When Fe2Ge2Y(001) surface (I4/mmm, #139) is calculated with PBEsol, the surface energy is 1.65 J/m2.
When O6ReTi2 (P21/c, #14) is calculated with r2SCAN, the shear modulus is 105 GPa and the Young's modulus is 271 GPa.